First-principles data

MnFe₃Co₃Pt (P4mm, no. 99), biaxially strained by -1% in the (001) plane; DFT (LDA) (remark: not the ground state; doubtful); volume 10.5 Å³ per atom
SrPdF₆ (R3̄m, no. 166); DFT (r2SCAN); volume 13.1 Å³ per atom